Y3TiNi8 (space group R3m) by r2SCAN meta-GGA → field gradient Vzz (Ti) -0.90 ×10²¹ V/m², field gradient's asymmetry (Ti) 0.00, quadrupole coupling size (Ti) 5.37 MHz, highest NQR line (Ti) 1.15 MHz
BaSr2Mg2 (space group P4/mbm) by r2SCAN meta-GGA → field gradient Vzz (Ba) 1.32 ×10²¹ V/m², field gradient's asymmetry (Ba) 0.00, quadrupole coupling size (Ba) 7.50 MHz, highest NQR line (Ba) 3.75 MHz, field gradient Vzz (Sr) 2.58 ×10²¹ V/m², field gradient's asymmetry (Sr) 0.78
RbAgCoCl4 (space group P21/m) by r2SCAN+U+rVV10 → field gradient Vzz (Rb) -1.83 ×10²¹ V/m², field gradient's asymmetry (Rb) 0.15, quadrupole coupling size (Rb) 5.90 MHz, highest NQR line (Rb) 2.96 MHz, field gradient Vzz (Ag) -4.91 ×10²¹ V/m², field gradient's asymmetry (Ag) 0.76
Ba5Ag2Sn (space group I4/mcm) by r2SCAN meta-GGA → field gradient Vzz (Ag) -6.52 ×10²¹ V/m², field gradient's asymmetry (Ag) 0.84, field gradient Vzz (Sn) 0.67 ×10²¹ V/m², field gradient's asymmetry (Sn) 0.00
BaC4O4 (space group I4/mcm) by r2SCAN meta-GGA → field gradient Vzz (Ba) 6.77 ×10²¹ V/m², field gradient's asymmetry (Ba) 0.00, quadrupole coupling size (Ba) 38.6 MHz, highest NQR line (Ba) 19.3 MHz, field gradient Vzz (C) 3.70 ×10²¹ V/m², field gradient's asymmetry (C) 0.53
YCo3Ga2 (space group Cmmm) by r2SCAN meta-GGA → field gradient Vzz (Y) 1.50 ×10²¹ V/m², field gradient's asymmetry (Y) 0.56, field gradient Vzz (Ga) -8.26 ×10²¹ V/m², field gradient's asymmetry (Ga) 0.22, quadrupole coupling size (Ga) 34.1 MHz, highest NQR line (Ga) 17.2 MHz
NaPrTiO4 (space group P4/nmm) by r2SCAN meta-GGA → field gradient Vzz (Na) -0.46 ×10²¹ V/m², field gradient's asymmetry (Na) 0.00, quadrupole coupling size (Na) 1.15 MHz, highest NQR line (Na) 0.577 MHz, field gradient Vzz (Ti) 2.44 ×10²¹ V/m², field gradient's asymmetry (Ti) 0.00
Ta2RhTe6 (space group C2/m) by r2SCAN+rVV10 → field gradient Vzz (Rh) -3.60 ×10²¹ V/m², field gradient's asymmetry (Rh) 0.20, field gradient Vzz (Ta) 14.5 ×10²¹ V/m², field gradient's asymmetry (Ta) 0.69, quadrupole coupling size (Ta) 1110 MHz, highest NQR line (Ta) 226 MHz
NiRh2ZnC (space group P4/mmm) by r2SCAN meta-GGA → field gradient Vzz (Ni) 5.27 ×10²¹ V/m², field gradient's asymmetry (Ni) 0.00, quadrupole coupling size (Ni) 20.6 MHz, highest NQR line (Ni) 10.3 MHz, field gradient Vzz (Rh) -0.33 ×10²¹ V/m², field gradient's asymmetry (Rh) 0.57
YZn17Al (space group R3m) by r2SCAN meta-GGA → field gradient Vzz (Y) 1.73 ×10²¹ V/m², field gradient's asymmetry (Y) 0.00, field gradient Vzz (Al) 0.07 ×10²¹ V/m², field gradient's asymmetry (Al) 0.00, quadrupole coupling size (Al) 0.261 MHz, highest NQR line (Al) 0.078 MHz
LaSc(PO4)2 (space group P-3m1) by r2SCAN meta-GGA → field gradient Vzz (La) -19.7 ×10²¹ V/m², field gradient's asymmetry (La) 0.00, quadrupole coupling size (La) 98.2 MHz, highest NQR line (La) 21.0 MHz, field gradient Vzz (Sc) -3.09 ×10²¹ V/m², field gradient's asymmetry (Sc) 0.00
MnNi2Ge3 (space group Cmmm) by r2SCAN meta-GGA → field gradient Vzz (Mn) 4.08 ×10²¹ V/m², field gradient's asymmetry (Mn) 0.84, quadrupole coupling size (Mn) 32.6 MHz, highest NQR line (Mn) 8.84 MHz, field gradient Vzz (Ni) -2.40 ×10²¹ V/m², field gradient's asymmetry (Ni) 0.58
Sc4TiN4 (space group I4/m) by r2SCAN meta-GGA → field gradient Vzz (Sc) 1.25 ×10²¹ V/m², field gradient's asymmetry (Sc) 0.09, quadrupole coupling size (Sc) 6.65 MHz, highest NQR line (Sc) 1.42 MHz, field gradient Vzz (Ti) 8.44 ×10²¹ V/m², field gradient's asymmetry (Ti) 0.00
Mg2Ag5Ga4 (space group P-1) by r2SCAN meta-GGA → field gradient Vzz (Mg) 0.69 ×10²¹ V/m², field gradient's asymmetry (Mg) 0.92, quadrupole coupling size (Mg) 3.31 MHz, highest NQR line (Mg) 0.886 MHz
VMoIr2 (space group P4/mmm) by r2SCAN meta-GGA → field gradient Vzz (V) 1.71 ×10²¹ V/m², field gradient's asymmetry (V) 0.00, quadrupole coupling size (V) 2.15 MHz, highest NQR line (V) 0.460 MHz
Rb2GeP2 (space group Ibam) by r2SCAN+rVV10 → field gradient Vzz (Rb) 4.72 ×10²¹ V/m², field gradient's asymmetry (Rb) 0.75, quadrupole coupling size (Rb) 15.2 MHz, highest NQR line (Rb) 8.31 MHz, field gradient Vzz (Ge) -1.49 ×10²¹ V/m², field gradient's asymmetry (Ge) 0.58
CoTaTe5 (space group Cmcm) by r2SCAN+rVV10 → field gradient Vzz (Co) -1.79 ×10²¹ V/m², field gradient's asymmetry (Co) 0.43, quadrupole coupling size (Co) 18.2 MHz, highest NQR line (Co) 3.82 MHz, field gradient Vzz (Ta) 3.34 ×10²¹ V/m², field gradient's asymmetry (Ta) 0.85
MgCr2S4 (space group P-3m1) by r2SCAN+rVV10 → field gradient Vzz (Mg) -0.47 ×10²¹ V/m², field gradient's asymmetry (Mg) 0.00, quadrupole coupling size (Mg) 2.24 MHz, highest NQR line (Mg) 0.672 MHz, field gradient Vzz (Cr) -0.36 ×10²¹ V/m², field gradient's asymmetry (Cr) 0.00
La6CoRuSn2 (space group I4/mmm) by r2SCAN meta-GGA → field gradient Vzz (Co) 2.84 ×10²¹ V/m², field gradient's asymmetry (Co) 0.00, quadrupole coupling size (Co) 28.9 MHz, highest NQR line (Co) 6.19 MHz, field gradient Vzz (Ru) -1.33 ×10²¹ V/m², field gradient's asymmetry (Ru) 0.00
Y2RuIr3Ge4 (space group P-4m2) by r2SCAN meta-GGA → field gradient Vzz (Y) 1.50 ×10²¹ V/m², field gradient's asymmetry (Y) 0.04, field gradient Vzz (Ru) 6.28 ×10²¹ V/m², field gradient's asymmetry (Ru) 0.00, quadrupole coupling size (Ru) 69.9 MHz, highest NQR line (Ru) 21.0 MHz
Y6RuGa2 (space group P-62m) by r2SCAN meta-GGA → field gradient Vzz (Ru) 4.52 ×10²¹ V/m², field gradient's asymmetry (Ru) 0.00, quadrupole coupling size (Ru) 50.3 MHz, highest NQR line (Ru) 15.1 MHz, field gradient Vzz (Ga) 2.03 ×10²¹ V/m², field gradient's asymmetry (Ga) 0.00
LiCd3PS6 (space group Cc) by r2SCAN meta-GGA → field gradient Vzz (Li) 0.124 ×10²¹ V/m², field gradient's asymmetry (Li) 0.49, quadrupole coupling size (Li) 0.120 MHz, highest NQR line (Li) 0.062 MHz, field gradient Vzz (P) 0.78 ×10²¹ V/m², field gradient's asymmetry (P) 0.82
La2Fe2Ge2C (space group C2/m) by r2SCAN meta-GGA → field gradient Vzz (Ge) 10.9 ×10²¹ V/m², field gradient's asymmetry (Ge) 0.57, quadrupole coupling size (Ge) 51.5 MHz, highest NQR line (Ge) 8.35 MHz, field gradient Vzz (C) -2.41 ×10²¹ V/m², field gradient's asymmetry (C) 0.22
ZrFeNi (space group Imma) by r2SCAN meta-GGA → field gradient Vzz (Ni) 2.56 ×10²¹ V/m², field gradient's asymmetry (Ni) 0.18, quadrupole coupling size (Ni) 10.0 MHz, highest NQR line (Ni) 5.04 MHz